DFT results

When the Ca-N pair (Ca(Al)–N(O)) in α-aluminum oxide [R-3c] (charge +1, spin 1/2, about C1 symmetry, nucleus: Al with 4 O at 1.75 to 2.13 Å and 1 N at 1.88 Å, 1.88 Å from the atom with the most spin) is calculated with HSE06 (remark: this charge is never the stable one; the isotropic part lacks core polarization), the isotropic ²⁷Al hyperfine coupling a is -5.39 MHz and the axial ²⁷Al hyperfine coupling b (A∥ = a + 2b) is 2.34 MHz.
When the Li-Ti pair (Li(Al)–Ti(Al)) in aluminum nitride (charge 0, spin 1/2, about Cs symmetry, nucleus: Al with 4 N at 1.87 to 1.90 Å, 1.89 Å from the atom with the most spin) is calculated with HSE06 (remark: the isotropic part lacks core polarization), the isotropic ²⁷Al hyperfine coupling a is -27.2 MHz and the axial ²⁷Al hyperfine coupling b (A∥ = a + 2b) is 1.16 MHz.